DFT results

At the DD-RSH-CAM level, substitutional Ag on the Al site in InAl3P4 (space group P-43m) (an ordered alloy) shows a shortest Ag–P separation, defect charge +1 of 2.46 Å, a silver displacement from the lattice site in the +1 charge state of 0.11 Å, a shortest Ag–P separation, defect charge 0 of 2.49 Å, a silver displacement from the lattice site in the 0 charge state of 0.02 Å, a shortest Ag–P separation, defect charge -1 of 2.49 Å and a silver displacement from the lattice site in the -1 charge state of 0.01 Å.